Task: estimate the r2SCAN + T-matrix and Boltzmann transport result for Cl replacing C (Cl<sub>C</sub>) in 3C-silicon carbide (F-43m, no. 216) (defect charge +2, spin moment 1 μ<sub>B</sub>, 1×10²⁰ defects per cm³, phonon-electron scattering not included) (remark: this method missed its lab check on dopants that give free carriers; the defect's scattering is probably a little low; leaves out scattering by the defect's spin or reorientation; may not be converged in the phonon mesh).
Answer: lattice thermal conductivity suppression (1 − κ<sub>L</sub>/κ<sub>L</sub>,0) at 300 K 52 % and defect contribution to the thermal resistivity at 300 K 2.1 m K/kW

Task: estimate the HSE06 (partly with r2SCAN force constants) + T-matrix and Boltzmann transport result for interstitial Ti in BN (F-43m) (neutral, 1e20 defects/cm³) (remark: the same calculation in r2SCAN missed its lab check; from a small supercell, whose images affect the defect strongly).
Answer: lattice thermal conductivity suppression (1 − κ<sub>L</sub>/κ<sub>L</sub>,0) at 300 K 68 % and defect contribution to the thermal resistivity at 300 K 2.3 m K/kW

Q: What does r2SCAN + T-matrix and Boltzmann transport give for Ni on Ga's site in β-Ga2O3 (C2/m) (octahedral Ga site, charge +1, no free-carrier scattering, 1e20 defects/cm³, averaged over directions) (remark: this method missed its lab check on dopants that give free carriers; the defect's scattering is probably a little low; the change in the bonds probably reaches beyond the atoms calculated; probably a little high, from the phonon mesh)?
A: The lattice thermal conductivity suppression (1 − κ<sub>L</sub>/κ<sub>L</sub>,0) at 300 K is 6.4 % and the defect contribution to the thermal resistivity at 300 K is 3.6 m K/kW.

Task: estimate the PBEsol (partly with r2SCAN force constants) + T-matrix and Boltzmann transport result for B on O's site in wurtzite BeO (P63mc) (charge -3, no free-carrier scattering, 1e20 defects/cm³, averaged over directions) (remark: the same calculation in r2SCAN missed its lab check on dopants that give free carriers; the defect's scattering is probably a little low).
Answer: lattice thermal conductivity suppression (1 − κ<sub>L</sub>/κ<sub>L</sub>,0) at 300 K 61 % and defect contribution to the thermal resistivity at 300 K 4.2 m K/kW

Q: What does PBEsol (partly with r2SCAN force constants) + T-matrix and Boltzmann transport give for the Co interstitial (Co<sub>i</sub>) in c-boron arsenide (q = +1, S = 2/2, without phonon–carrier scattering, n<sub>def</sub> = 1×10²⁰ cm⁻³) (remark: the same calculation in r2SCAN missed its lab check on dopants that give free carriers; leaves out scattering by the defect's spin or reorientation; from a small supercell, whose images affect the defect strongly)?
A: The lattice thermal conductivity suppression (1 − κ<sub>L</sub>/κ<sub>L</sub>,0) at 300 K is 88 % and the defect contribution to the thermal resistivity at 300 K is 5.7 m K/kW.

Task: estimate the PBEsol (partly with r2SCAN force constants) + T-matrix and Boltzmann transport result for B replacing As (B<sub>As</sub>) in cubic aluminum arsenide (charge q = 0, 2S = 2, n<sub>def</sub> = 1×10²⁰ cm⁻³) (remark: the same calculation in r2SCAN missed its lab check; leaves out scattering by the defect's spin or reorientation; rough, as its electronic state depends on the k-points; sensitive to a small gap between the defect's levels).
Answer: lattice thermal conductivity suppression (1 − κ<sub>L</sub>/κ<sub>L</sub>,0) at 300 K 64 % and defect contribution to the thermal resistivity at 300 K 25 m K/kW

Q: What does HSE06 (partly with r2SCAN force constants) + T-matrix and Boltzmann transport give for the Mg interstitial (Mg<sub>i</sub>) in zinc-blende indium(III) arsenide (F-43m, no. 216) (q = +2, defect density 1×10²⁰ cm⁻³, without phonon-carrier scattering) (remark: the same calculation in r2SCAN missed its lab check on dopants that give free carriers; the defect's scattering is probably a little low)?
A: The lattice thermal conductivity suppression (1 − κ<sub>L</sub>/κ<sub>L</sub>,0) at 300 K is 31 % and the defect contribution to the thermal resistivity at 300 K is 16 m K/kW.

Task: estimate the HSE06 (partly with r2SCAN force constants) + T-matrix and Boltzmann transport result for the C interstitial (C<sub>i</sub>) in zinc-blende indium(III) phosphide (F-43m, no. 216) (charge q = 0, 2S = 2, n<sub>def</sub> = 1×10²⁰ cm⁻³) (remark: the same calculation in r2SCAN missed its lab check; leaves out scattering by the defect's spin or reorientation; rough, as an atom is too loosely held to be harmonic).
Answer: lattice thermal conductivity suppression (1 − κ<sub>L</sub>/κ<sub>L</sub>,0) at 300 K 64 % and defect contribution to the thermal resistivity at 300 K 25 m K/kW

Task: estimate the PBEsol (partly with r2SCAN force constants) + T-matrix and Boltzmann transport result for a boron substitutional on zinc in ZnTe (F-43m) (q = +1, n_def = 1 × 10²⁰ cm⁻³, no scattering by free carriers) (remark: the same calculation in r2SCAN missed its lab check on dopants that give free carriers; the defect's scattering is probably a little low).
Answer: lattice thermal conductivity suppression (1 − κ<sub>L</sub>/κ<sub>L</sub>,0) at 300 K 23 % and defect contribution to the thermal resistivity at 300 K 14 m K/kW

Task: estimate the r2SCAN + T-matrix and Boltzmann transport result for Ni on In's site in bixbyite In2O3 (Ia-3) (S6-symmetric In site, charge -1, 2 unpaired electrons, no free-carrier scattering, 1e20 defects/cm³) (remark: this method missed its lab check on dopants that give free carriers; the defect's scattering is probably a little low; leaves out scattering by the defect's spin or reorientation).
Answer: lattice thermal conductivity suppression (1 − κ<sub>L</sub>/κ<sub>L</sub>,0) at 300 K 3.9 % and defect contribution to the thermal resistivity at 300 K 3.0 m K/kW

Task: estimate the HSE06 (partly with r2SCAN force constants) + T-matrix and Boltzmann transport result for the Na interstitial (Na<sub>i</sub>) in hexagonal gallium(III) nitride (direction-averaged, q = +1, n<sub>def</sub> = 1e20 cm⁻³, carrier-phonon scattering not included) (remark: the same calculation in r2SCAN missed its lab check on dopants that give free carriers; the defect's scattering is probably a little low).
Answer: lattice thermal conductivity suppression (1 − κ<sub>L</sub>/κ<sub>L</sub>,0) at 300 K 39 % and defect contribution to the thermal resistivity at 300 K 2.6 m K/kW